When Pb4SnSe5 (space group I4/mmm, #139) (+0.75% shear strain between [100] and [001]) is calculated with LDA, the mean distance to the closest neighbouring atom is 2.989 angstrom, the smallest first-neighbour distance of tin is 2.946 angstrom and the maximum first-shell Sn–neighbour separation r_max is 3.008 angstrom. We ran PBEsol on InGaCuO4 (space group R3m, #160) (+2% uniaxial strain along [0001], other dimensions held) and found that its mean distance to the closest neighbouring atom is 1.991 angstrom, its smallest first-neighbour distance of indium is 2.189 angstrom and its maximum first-shell In–neighbour separation r_max is 2.254 angstrom.